crystal, space group, theory, result
TiGeSe6, C2/m, r²SCAN+rVV10, conduction-band effective mass along b 0.16 mₑ; effective electron mass at 5° to the c direction 0.17 mₑ; electron mass in a direction 5° away from the perpendicular to the b–c plane 1.7 mₑ
Rb2CuMgCl5, "Cmc2_1, #36", r²SCAN+rVV10, electron effective mass along a 0.37 mₑ; m_e* along c 0.45 mₑ; conduction-band effective mass along b 0.48 mₑ
BaBe(AsO4)F, "Cc, #9", DFT-r2SCAN, electron mass in a direction 17° away from the perpendicular to the b–c plane 0.54 mₑ; conduction-band effective mass along b 0.55 mₑ; effective electron mass at 17° to the c direction 0.56 mₑ
C15H17N5O2, "P-1, #2", r²SCAN+rVV10, electron effective mass along a 3.9 mₑ
BiZr3F15, P-1, DFT-r2SCAN, electron effective mass m_e* (6° off the b-axis) 5.8 mₑ; electron m* at 16° relative to the a axis 16 mₑ; conduction-band effective mass at 5° from the normal to the (001) plane 37 mₑ
SrAu2(SO4)4, Fddd, DFT-r2SCAN, electron effective mass along a 5.0 mₑ; conduction-band effective mass along b 8.9 mₑ
IrGeP, "Pmn2_1, #31", DFT-r2SCAN, conduction-band effective mass along b 0.37 mₑ; electron effective mass along a 0.96 mₑ; m_e* along c 2.7 mₑ
YRuO3, Pnma, DFT-r2SCAN, electron effective mass along a 2.5 mₑ; m_e* along c 2.7 mₑ; conduction-band effective mass along b 3.9 mₑ
AlCrW2O8, "P2/c, #13", r²SCAN+U, effective electron mass at 7° to the c direction 1.5 mₑ; conduction-band effective mass along b 4.7 mₑ; electron mass in a direction 7° away from the perpendicular to the b–c plane 15 mₑ
BiF5, "C2/c, #15", r²SCAN+rVV10, effective electron mass along c* 0.92 mₑ; conduction-band effective mass along b 1.0 mₑ; electron effective mass along a 1.1 mₑ
C8H2ClIN2S2Se2, Pc, r²SCAN+rVV10, conduction-band effective mass along b 3.1 mₑ; electron m* at 11° relative to the a axis 12 mₑ; conduction-band effective mass at 11° from the normal to the (001) plane 39 mₑ
Ca2Cd3O5, "C2/m, #12", DFT-r2SCAN, m_e* at 18° from [10−1] 0.25 mₑ; m_e* at 18° from [101] 0.28 mₑ; conduction-band effective mass along b 0.30 mₑ